Simulation summary

[r2SCAN meta-GGA] CdSiPAs (010) (Cc, monoclinic), 4.1 Å thin film: calculated smallest direct gap = 1.402 eV
[HSE06 hybrid DFT] Mg2Cd2ZnS5 (Cm, monoclinic): calculated smallest direct gap = 3.063 eV
[HSE03] Pb2GeBr6 (P-31m), sheet, 2 layers: calculated smallest direct gap = 3.048 eV, directionally averaged hole effective mass (harmonic mean) = 2.626 mₑ
[DFT (PBEsol)] GaAl3As3Sb (P3m1), (11-20) surface, 4.1 Å film: calculated smallest direct gap = 1.812 eV